Calculated properties

MgBa5 (100) surface in C2/m, no. 12, film thickness 20.5 Å by DFT (r2SCAN) => mean nearest-neighbour distance 3.842 Å, vertical distance between the film's topmost and bottommost nuclei 18.48 Å, minimum distance between any two atoms 3.678 Å
Ni8PtSi3 in P1, far pair by DFT-PBEsol (remark: doubtful: the cells may differ in a second way, such as a distortion that only some of them made, so their differences needn't come from the stated change) => pair interaction energy (negative = attractive) -0.210 eV
SrYAgSTe2 in Cmcm by hybrid DFT (HSE06) => calculated largest Eg near the Fermi energy 1.640 eV, calculated energy gap between occupied and unoccupied states 1.640 eV
cubic hafnium(IV) nitride, La dopant on a Hf site, 1 out of 12 by hybrid DFT (HSE06) => substitution energy E_sub 4.12 eV
CaMg2Pt in Pnma by DFT (r2SCAN) => unit-cell edge length a 7.892 Å, lattice constant b 7.957 Å, cell length c 5.671 Å
ZnPdMgBa in R3m, no. 160 by DFT (r2SCAN) => near-Fermi-level density of states (DOS, window half-width ≈ 0.4 eV) 0.537 states/eV per atom
rutile iridium dioxide, Se dopant on an Ir site, Se doping level: 25% by HISS => near-Fermi-level density of states (DOS, window half-width ≈ 0.4 eV) 0.227 states/eV per atom
Al4PbV7C4 in Cm, no. 8, two solute atoms near each other by DFT (r2SCAN) => near-Fermi-level density of states (DOS, window half-width ≈ 0.4 eV) 0.489 states/eV per atom